r2SCAN+rVV10 run on α-cristobalite SiO2(101) with single silanols (one OH per surface Si) at 4.9 per nm², reaction O-Ni(acac)* + HCOOH → O-Ni(O2CH)* + Hacac (co-reactant's ligand exchange; following O-H* + Ni(acac)2 → O-Ni(acac)* + Hacac; the grafted Ni is bonded to one O and one OH of the surface), 1.63 nm² slab cell (remark: not checked against measurements) finished: E_ads of the unreacted molecule (negative = bound) = -1.31 eV, E(separated products) − E(separated reactants) = 0.76 eV, energy of the separated products relative to the separated reactants, at the best site found = 0.52 eV, reaction energy ΔE, separated reactants → adsorbed products (before desorption) = -0.43 eV, desorption energy of the gaseous product = 1.19 eV